| formula | space group | case | functional | remark | result |
|---|---|---|---|---|---|
| Ca2PdAl3 | P63/mmc | (10-10) surface, 9.7 Å film | hybrid DFT (HSE06) | doubtful: it includes the strain energy of another functional's geometry | surface energy 0.9 J/m² |
| Cu₂MgSe₄Si | I4̄2m, #121 | - | DFT (r2SCAN) | - | hole mass (harmonic mean over directions) 0.441 m_e |
| Ca2GeTe3 | Immm | - | hybrid DFT (HSE06) | - | lattice constant a 4.424 Å; lattice constant b 6.242 Å; lattice constant c 13.34 Å; density 4.830 g/cm³; mean distance to the nearest neighbour 3.086 Å; mean distance from Ge to its 6 nearest neighbours 3.073 Å |
| Ca₂Pd₃Sn₂ | R3m, #160 | - | DFT (LDA) | - | density of states within about 0.4 eV of the Fermi level 0.531 states/eV per atom |
| NbMoN2 | P63/mmc | (11-20) surface, 5.8 Å film | DFT (LDA) | - | density of states within about 0.2 eV of the Fermi level 0.465 states/eV per atom |
| AsBiSr (001) surface | Cmcm, #63 | t_film = 8.7 Å | DFT-PBEsol | doubtful: the cells may differ in a second way, such as a distortion that only some of them made, so their differences needn't come from the stated change | density of states within about 0.2 eV of the Fermi level 0.469 states/eV per atom |
| ordered Bi₂S₀.₅Te₂.₅ | P1, #1 | Ge atom occupying a Bi lattice site (site 4 of 4), 1-in-12 replacement | MACE-MPA-0+D3(BJ) (machine-learned potential) | - | substitution energy 0.3 eV |
| Al₃Ni₅ | Cmmm, #65 | Pd atom occupying a Ni lattice site (next to 6 Al and 6 Ni), 1-in-20 replacement | PET-OMat-S (machine-learned potential) | - | substitution energy -0.2 eV |
| Ge₂Ru₂Sr (010) surface | Fddd, #70 | t_film = 7.8 Å | hybrid DFT (HSE06) | doubtful: it includes the strain energy of another functional's geometry | surface energy 1.7 J/m² |
| Al₂In₄N₄PSb | Cm, #8 | - | DFT (LDA) | doubtful: it includes the strain energy of another functional's geometry | formation energy -0.3 eV per atom |
| HgSSe₂Zn₂ (010) surface | Cm, #8 | t_film = 6.0 Å | hybrid DFT (HSE06) | - | surface energy 0.3 J/m² |
| F₆InRh | C2/m, #12 | atomically thin sheet, layer count 3 | rVV10 | doubtful | hole mass (harmonic mean over directions) 5.291 m_e |
| Al₃CoNb₂ | P6₃/mmc, #194 | - | MACE-MPA-0 (machine-learned potential) | - | formation energy -0.5 eV per atom |
| IrLaO₆Rh | P312, #149 | - | MACE-MPA-0 (machine-learned potential) | not the ground state | volume 14 Å³ per atom |
| ordered In₀.₂₅Al₀.₇₅P₀.₇₅As₀.₂₅ | Pmm2, #25 | - | evGW@r²SCAN | - | calculated widest gap near the Fermi level 2.135 eV; calculated gap between filled and empty levels 2.135 eV |
| ordered In₀.₂₅Ga₀.₇₅Te₀.₂₅S₀.₇₅ | P3m1, #156 | Zn atom occupying a Ga lattice site (site 1 of 3), 1-in-12 replacement | r²SCAN+D3(BJ) | doubtful | net spin moment of the cell 0.317 μB; largest spin moment on one atom 0.029 μB |